First-principles data

Pd5Si (C2/m), (1 1 -1) slab by r2SCAN meta-GGA => E_vac − E_F 4.67 eV
Y3Rh4Hg (R-3m), (11-26) slab by DFT (PBEsol) => E_vac − E_F 3.51 eV